## NpMgEu2O6 (P-1, triclinic)
DFT-HSE06 results
calculated band gap: 0.06 eV

## PbTlNaCl6 (P-31c, trigonal)
DFT-HSE06 results
calculated band gap: 3.08 eV

## InNi2SbO6 (R3, rhombohedral)
DFT-HSE06 results
calculated band gap: 2.95 eV

## Sc3O3(AsO4) (R3m)
DFT-r2SCAN results
calculated band gap: 5.02 eV

## FeCaB14 (Imma, orthorhombic)
DFT-HSE06 results
calculated band gap: 1.44 eV

## Fr2KCrH6 (Fm-3m)
DFT-HSE06 results
calculated band gap: 4.64 eV

## CeAsO3 (P21/m)
DFT-HSE06 results
calculated band gap: 3.53 eV

## PbRbIO6 (P6322, hexagonal)
GW (G0W0 from r2SCAN) results
calculated band gap: 3.73 eV

## Cs2AgCmI6 (Fm-3m, cubic)
DFT-HSE06 results
calculated band gap: 3.28 eV

## C16H12F16I2N2 (P-1, triclinic)
r2SCAN+rVV10 results
calculated band gap: 4.57 eV

## MnCdCl6 (R-3m, rhombohedral)
r2SCAN+U+rVV10 results
calculated band gap: 1.28 eV

## BaGeF6 (R-3m, rhombohedral)
DFT-HSE06 results
calculated band gap: 8.56 eV

## FeInO3 (Pnma)
DFT-HSE06 results
calculated band gap: 2.99 eV

## Ir2RuBa4O10 (Cmc21, orthorhombic)
DFT-HSE06 results
calculated band gap: 1.35 eV

## MgBaK2Sb2 (Pmc21, orthorhombic)
r2SCAN+rVV10 results
calculated band gap: 1.00 eV

## OsK2COBr5 (Pnma, orthorhombic)
DFT-HSE06 results
calculated band gap: 1.98 eV

## Cs2CdGeCl6 (Fm-3m)
r2SCAN+rVV10 results
calculated band gap: 2.10 eV

## PtPd4Fe2 (Immm, orthorhombic)
DFT-r2SCAN results
calculated band gap: 0.00 eV

## demicheleite-(Cl) (BiSCl) (Pnma, orthorhombic)
GW (G0W0 from r2SCAN) results
calculated band gap: 2.83 eV
experiment: band gap 1.89 eV (SbSI type)

## NaYCoCl6 (P-31c)
DFT-HSE06 results
calculated band gap: 4.54 eV

## Zn4Se3S (P-43m, cubic)
GW (G0W0 from r2SCAN) results
calculated band gap: 2.89 eV

## InBi2Se4Cl (C2/m, monoclinic)
DFT-HSE06 results
calculated band gap: 1.69 eV

## BaCa2MoN4 (Pmn21)
DFT-HSE06 results
calculated band gap: 3.53 eV

## CoSrNaH6 (F-43m, cubic)
DFT-HSE06 results
calculated band gap: 4.47 eV